Q: What does r2SCAN ΔSCF give for a Ti atom (bonded to 1 C at 2.03 Å and 5 N at 2.06 to 2.25 Å; bonded to the added C; in the electrode's outer plane) at C on O's site (2.2 Å into the monoclinic HfO2(010) from the electrode's outer plane) in a stack of TiN(001)/monoclinic HfO2(010)/TiN(001) capacitor (remark: atoms' shifts narrowly missed their lab check; one small model of the interface; the stack has a lower, rebuilt form; includes a wider rearrangement of the stack)?
A: The Ti 2p binding energy shift with respect to the same atom without the defect is 0.21 eV.